DFT results

Sc3As2Te (P6_3/mmc)
functional: r2SCAN
E_form: -1.59 eV atom⁻¹